We ran r²SCAN+U shifted to the HSE06 gap on double perovskite Ti2FeCaO6 and found that its refractive index at 589 nm (across c) is 2.55 and its refractive index at 589 nm (along c) is 2.60.
When Na6OSe2 (P-3m1) is calculated with r²SCAN shifted to the HSE06 gap, the refractive index at 589 nm (across c) is 2.08 and the refractive index at 589 nm (along c) is 2.09.
When TaScBa2S6 (R-3m) is calculated with r²SCAN shifted to the HSE06 gap, the refractive index at 589 nm (across c) is 3.72 and the refractive index at 589 nm (along c) is 3.65.
We ran r²SCAN shifted to the HSE06 gap on K2HoWO8P (Ibca) and found that its refractive index at 589 nm (along a) is 1.70, its refractive index at 589 nm (along b) is 1.73 and its refractive index at 589 nm (along c) is 1.71.
We ran r²SCAN+U+rVV10 shifted to the HSE06 gap on CrLiCs2I6 (P-3m1) and found that its refractive index at 589 nm (across c) is 2.40 and its refractive index at 589 nm (along c) is 2.27.
We ran r²SCAN+U shifted to the HSE06 gap on YCrB2O6 (R-3) and found that its refractive index at 589 nm (across c) is 1.89 and its refractive index at 589 nm (along c) is 1.81.
When KTlNbCl6 (P-31c) is calculated with r²SCAN+rVV10 shifted to the HSE06 gap, the refractive index at 589 nm (across c) is 1.74 and the refractive index at 589 nm (along c) is 1.80.
We ran r²SCAN shifted to the HSE06 gap on NpSc2Na2S6 (C2/m) and found that its refractive index at 589 nm (perpendicular to the ab plane) is 2.18, its refractive index at 589 nm (along a) is 2.44 and its refractive index at 589 nm (along b) is 2.44.